Computed values

r2SCAN+rVV10 run on triclinic C22H38O6 in P1, triclinic finished: hole mass 4° off the a-axis = 3.0 mₑ, mh* (4° from b*) = 13 mₑ